DFT results

* 180° wall between polar domains on the (11-20) plane of wurtzite Al0.083In0.917N, armchair inversion domain boundary, single random configuration of 240 sites: r2SCAN+rVV10 mean bond length of Al (inside a domain) 1.925 Å, mean bond length of In (inside a domain) 2.156 Å, mean bond length of Al (at the wall) 1.917 Å, mean bond length of In (at the wall) 2.151 Å